Within AM05, Ni6TaV2Zn3 (space group Cmmm, #65) (remark: doubtful: it includes the strain energy of another functional's geometry) is found to have a ΔH_mix relative to VNi2Zn (P4/mmm) and TaNi2Zn (P4/mmm) of -7.870 meV per atom.